cubic Sc2O3(110)/rhombohedral KNdTe2(10-14) interface by r2SCAN+rVV10 with HSE06 band edges (remark: 4f levels left out) -> VBO (film relative to the substrate) -3.14 eV, CBO (film relative to the substrate) 0.956 eV
cubic YMg(110) on top of orthorhombic CsPbBr3(010), fit 2 by r2SCAN+rVV10 (remark: this method failed a lab check: work of separation) -> work of separation 1.50 J/m^2